{"formula": "TiNbP2", "sg": "P-3m1, no. 164", "xc": "PBEsol", "resistivity times mean free path, ρλ (in the basal plane) [10⁻¹⁶ Ω m²]": 12.64, "resistivity times mean free path, ρλ (along c) [10⁻¹⁶ Ω m²]": 11.32, "Poisson's ratio (Hill average)": 0.248, "longitudinal speed of sound in a polycrystal [km/s]": 7.426, "transverse speed of sound in a polycrystal [km/s]": 4.300, "elastic Debye temperature [K]": 572.0}
{"formula": "VIr", "sg": "I4_1/amd, no. 141", "case": "on the lattice of TaIr", "xc": "r2SCAN", "resistivity times mean free path, ρλ (in the basal plane) [10⁻¹⁶ Ω m²]": 10.48, "resistivity times mean free path, ρλ (along c) [10⁻¹⁶ Ω m²]": 11.07}
{"formula": "BaCd2AgGe", "sg": "I4mm", "xc": "PBEsol", "resistivity times mean free path, ρλ (in the basal plane) [10⁻¹⁶ Ω m²]": 18.98, "resistivity times mean free path, ρλ (along c) [10⁻¹⁶ Ω m²]": 15.80, "Poisson's ratio (Hill average)": 0.292, "longitudinal speed of sound in a polycrystal [km/s]": 3.534, "transverse speed of sound in a polycrystal [km/s]": 1.916, "elastic Debye temperature [K]": 219.4}
{"formula": "SiP", "sg": "I4mm, no. 107", "case": "on the lattice of GeP", "xc": "PBEsol", "resistivity times mean free path, ρλ (in the basal plane) [10⁻¹⁶ Ω m²]": 8.015, "resistivity times mean free path, ρλ (along c) [10⁻¹⁶ Ω m²]": 60.04}
{"formula": "PdGe", "sg": "R-3m, no. 166", "xc": "r2SCAN", "resistivity times mean free path, ρλ (in the basal plane) [10⁻¹⁶ Ω m²]": 8.610, "resistivity times mean free path, ρλ (along c) [10⁻¹⁶ Ω m²]": 9.425}
{"formula": "Hf4CN", "sg": "I-4m2, no. 119", "xc": "PBEsol", "resistivity times mean free path, ρλ (in the basal plane) [10⁻¹⁶ Ω m²]": 17.07, "resistivity times mean free path, ρλ (along c) [10⁻¹⁶ Ω m²]": 15.62, "Poisson's ratio (Hill average)": 0.249, "longitudinal speed of sound in a polycrystal [km/s]": 4.986, "transverse speed of sound in a polycrystal [km/s]": 2.883, "elastic Debye temperature [K]": 380.4}
{"formula": "V3ZnCu", "sg": "I4mm, no. 107", "xc": "PBEsol", "resistivity times mean free path, ρλ (in the basal plane) [10⁻¹⁶ Ω m²]": 11.71, "resistivity times mean free path, ρλ (along c) [10⁻¹⁶ Ω m²]": 10.77, "Poisson's ratio (Hill average)": 0.343, "longitudinal speed of sound in a polycrystal [km/s]": 5.842, "transverse speed of sound in a polycrystal [km/s]": 2.855, "elastic Debye temperature [K]": 408.6}
{"formula": "NbNi2Zn", "sg": "P4/mmm", "xc": "r2SCAN", "resistivity times mean free path, ρλ (in the basal plane) [10⁻¹⁶ Ω m²]": 8.135, "resistivity times mean free path, ρλ (along c) [10⁻¹⁶ Ω m²]": 13.33}
{"formula": "CaLa2Se3", "sg": "P-3m1, no. 164", "xc": "PBEsol", "resistivity times mean free path, ρλ (in the basal plane) [10⁻¹⁶ Ω m²]": 18.09, "resistivity times mean free path, ρλ (along c) [10⁻¹⁶ Ω m²]": 59.11, "Poisson's ratio (Hill average)": 0.276, "longitudinal speed of sound in a polycrystal [km/s]": 4.401, "transverse speed of sound in a polycrystal [km/s]": 2.447, "elastic Debye temperature [K]": 271.7}
{"formula": "Zr2NbMo3", "sg": "R-3m", "xc": "PBEsol", "resistivity times mean free path, ρλ (in the basal plane) [10⁻¹⁶ Ω m²]": 11.18, "resistivity times mean free path, ρλ (along c) [10⁻¹⁶ Ω m²]": 13.34, "Poisson's ratio (Hill average)": 0.354, "longitudinal speed of sound in a polycrystal [km/s]": 5.604, "transverse speed of sound in a polycrystal [km/s]": 2.665, "elastic Debye temperature [K]": 339.2}
{"formula": "Hf2RuZn", "sg": "P4/mmm, no. 123", "xc": "r2SCAN", "resistivity times mean free path, ρλ (in the basal plane) [10⁻¹⁶ Ω m²]": 31.81, "resistivity times mean free path, ρλ (along c) [10⁻¹⁶ Ω m²]": 22.55}
{"formula": "Sc2PSe", "sg": "P4/mmm", "case": "on the lattice of Sc2AsSe", "xc": "PBEsol", "resistivity times mean free path, ρλ (in the basal plane) [10⁻¹⁶ Ω m²]": 15.16, "resistivity times mean free path, ρλ (along c) [10⁻¹⁶ Ω m²]": 15.14}
{"formula": "Sc2GeTe", "sg": "R3m, no. 160", "xc": "r2SCAN", "resistivity times mean free path, ρλ (in the basal plane) [10⁻¹⁶ Ω m²]": 81.97, "resistivity times mean free path, ρλ (along c) [10⁻¹⁶ Ω m²]": 53.21}
{"formula": "MoIr", "sg": "P4/mmm, no. 123", "xc": "r2SCAN", "resistivity times mean free path, ρλ (in the basal plane) [10⁻¹⁶ Ω m²]": 7.006, "resistivity times mean free path, ρλ (along c) [10⁻¹⁶ Ω m²]": 9.048}
{"formula": "tetragonal GeAs", "xc": "PBEsol", "resistivity times mean free path, ρλ (in the basal plane) [10⁻¹⁶ Ω m²]": 7.737, "resistivity times mean free path, ρλ (along c) [10⁻¹⁶ Ω m²]": 49.32}
{"formula": "VPdSi2", "sg": "P4/mmm, no. 123", "xc": "PBEsol", "resistivity times mean free path, ρλ (in the basal plane) [10⁻¹⁶ Ω m²]": 7.230, "resistivity times mean free path, ρλ (along c) [10⁻¹⁶ Ω m²]": 10.02}